DFT results

Crystal  System  Theory  Remark  Ground-state Bader charge of Hf [e]  q_Bader(Hf) with the core hole (hole charge included) [e]  Peak-to-peak variation of the initial-state hafnium 4f7/2 shift among like atoms [eV]
bare monoclinic HfO2(-111)  surface Hf atom (bonded to 6 O, and to Cl of the adsorbate; 1.3 Å below the adsorbate-free surface's top heavy atom; one of 4 alike) beside the adsorbed product of the step ZrCl4 → ZrCl3* + Cl*, coverage 0.76 per nm²  r²SCAN on r²SCAN+rVV10 geometries  the product may have lower forms  2.62  2.73  0.36